First-principles data

compound, space group, method, resistivity ρ at 300 K [uOhm cm]
LaZn3Ga, I4mm, DFT-PBEsol, 17.2